With DFT-r2SCAN, we obtain for Hf2Fe3Si (P63/mmc) (temperature: 1300, phases: crystal) a crystal volume V at T = 1300 K from ab initio MD of 14.81 Å³ per atom.